Computed values

triclinic C20H32CoN6O12 (P-1, no. 2) | r2SCAN+rVV10 | spontaneous magnetization: 0.055 T
hexagonal NbAuZn4 (P6/mmm, no. 191) | r²SCAN | Fermi-level density of states g(EF) in the presence of SOC: 0.36 per eV per atom